According to r2SCAN, YbNi4Cd [F-43m] has an atomic volume of 14.0 A^3/atom.

At the r2SCAN level, Nb3Cr3N [Fd-3m] shows a bulk modulus K of 214 GPa.

According to Boltzmann equation in r2SCAN+rVV10, ZnSnSbP [I212121] (temperature: 300) has a Tr(κ_L)/3 at 300 K from DFT (r2SCAN) and the Boltzmann transport equation of 12.87 W/mK, a lattice thermal conductivity along the least conductive direction at 300 K (dispersion-corrected r2SCAN) of 10.86 W/mK, a ratio of the largest to the smallest principal lattice thermal conductivity at 300 K in r2SCAN with van der Waals interactions of 1.33, an average frequency-normalised phonon broadening at 300 K from r2SCAN including dispersion interactions of 0.7 % and a relative coherence contribution to the lattice thermal conductivity at 300 K (BTE, r2SCAN) of 1.00 %.

At the Eliashberg theory (on r2SCAN's linear response, with PBEsol's spin-orbit correction) level, Mg3Ir2P2 [Cmcm] shows a r2SCAN electronic specific heat coefficient γ, including any spin-orbit correction of 4.98 mJ/(mol K²), a superconducting transition temperature from anisotropic Eliashberg theory in r2SCAN, including any correction for spin-orbit coupling of 0.0 K, an EPC constant λ of 0.35, an isotropic Eliashberg T_c (r2SCAN, SOC-corrected where applicable) of 0.0 K, a r2SCAN λ⟨ω²⟩ with spin-orbit correction where applied of 173 meV² and a logarithmic average phonon frequency ω_log of 14.3 meV.

According to r2SCAN+D3, the (0001) surface of SbSiTe3 [R-3] has an IP of 4.92 eV.

According to G0W0 from r2SCAN (with r2SCAN's spin-orbit coupling added), Mg2InSbN4 [Pmn21] has a calculated energy difference between the lowest direct and fundamental quasiparticle gaps (G₀W₀ including spin–orbit coupling) of 0.00 eV.

According to HSE06, GaAlSe3 [Cc] has a calculated min. direct gap of 2.48 eV.

According to the Boltzmann equation for a metal (r2SCAN, scaled by Ziman's formula, with PBEsol's spin-orbit correction), Zr2CBi [P63/mmc] has a phonon contribution to the resistivity at 77 K from Ziman's formula with the r2SCAN functional and any spin-orbit coupling (SOC) correction of 4.10 μΩ·cm.